According to hybrid DFT (HSE06), the (1 0 0) K₂HgSeTe surface (P2₁/m) (15.9-Å-thick slab) has a mean distance to the nearest neighbour of 2.863 Å, a distance between the film's outermost nuclei of 13.20 Å and a shortest distance between two atoms of 2.517 Å.